- H interstitial near the amorphous ZrO2/amorphous Al2O3 interface, 3.3 Å from interface 1 in a-ZrO2, bonded to 1 O for q = +1 and to 2 Zr for q = -1: HISS (remark: one site in one model; shallow levels aren't counted) stable charge with the Fermi level at the VBM of amorphous ZrO2 1 e, stable charge with the Fermi level at the CBM of amorphous ZrO2 -1 e